First-principles data

Nb10Ga6C in P-31m / r2SCAN+D3(BJ)-ATM / near-Fermi-level density of states (DOS, window half-width ≈ 0.4 eV) 0.528 states/eV per atom
SrAuCuGe2 in I-4m2, Al substituting for Ge, 1 in 10 / GGA-PBEsol / near-Fermi-level density of states (DOS, window half-width ≈ 0.4 eV) 0.341 states/eV per atom
WPtNi2 in I-4m2, (100) facet, 7.3 Å thick layer / vdW-DF-C09 / vacuum work function 4.9 eV
HfPdCuGa in F-43m, (110) facet, 6.6 Å thick layer / DFT-LDA (remark: doubtful: it includes the strain energy of another functional's geometry) / surface energy per unit area 2.1 J/m2
beryllium hydride (BeH2) in I-42d, (110) facet, 8.3 Å thick layer / r2SCAN+rVV10 / theoretical lowest direct band-gap energy E_dir 4.866 eV
D022 vanadium trialuminide in I4/mmm, substitutional scandium on the aluminum site (site 1 of 2), on 1 of 27 sublattice sites / r²SCAN / unit cell dimension a 3.774 angstrom / c lattice constant 8.243 angstrom / mean distance between the dopant and its 12 nearest neighbours 2.800 angstrom / volume change per atom 1.609 %
HfCoAl5 in P4/mmm, neutral cobalt-on-aluminum antisite (12-fold site), supercell size: 28 atoms / DFT-LDA / near-Fermi-level density of states (DOS, window half-width ≈ 0.4 eV) 0.338 states/eV per atom
ordered Mg0.1Zn0.3Cd0.6S0.2Te0.8 in P1 / r²SCAN / theoretical VBM–CBM gap 1.2 eV
Y4Ni3RuGa in Cm / HSE / theoretical VBM–CBM gap 0.0 eV
Sn2BiSbTe5 in Cm, (010) surface, 9.3 Å film / GGA-PBEsol / theoretical VBM–CBM gap 0.0 eV
distrontium iridium tetroxide (Sr2IrO4) in I4/mmm / HSE / net magnetic moment μ 0.1 μB per atom [measured: Sr2IrO4 (I41/acd): saturation moment per atom 0.02 μB (weak ferromagnetic moment from spin canting, approximate)]
SrMgAg, thin (100)-oriented layer, about 9 Å thick, orientation given in the ordered crystal's axes, with mercury in place of the outermost silver / GGA-PBEsol / vacuum work function 3.1 eV
PdNi2P in Cmcm, (001) facet, 9.7 Å thick layer / r²SCAN / mean distance to the closest neighbouring atom 2.245 angstrom / extent of the slab's atomic coordinates along the surface normal 8.668 angstrom / minimum atomic pair distance r_min 2.146 angstrom
Al2TaNbO8 in Cm / DFT-LDA / theoretical VBM–CBM gap 3.6 eV
NbV4In in F-43m, neutral vanadium-on-niobium antisite, supercell size: 24 atoms, reference: pure elements / r²SCAN / E_form 0.7 eV
Ti3VAl2C2 in P-3m1 / DFT-LDA / near-Fermi-level density of states (DOS, window half-width ≈ 0.4 eV) 0.463 states/eV per atom